crystal, space group, case, experiment, theory, result
ZrSn3S8, -, "sheet, -1.2% biaxial strain in its plane", -, r²SCAN, average nearest-neighbor distance 2.556 Å; out-of-plane distance between the outermost atoms 3.023 Å; min. Zr–1NN distance 2.557 Å; longest center-to-vertex distance in the Zr coordination polyhedron 2.606 Å
Al2As5Ga3, I-4m2, -, "Al0.40Ga0.60As (alloy, F-43m): band gap 1.92 eV (film, 296 K, band-edge photoluminescence peak energy, composition by AES)", PBE0, calculated E_g 1.99 eV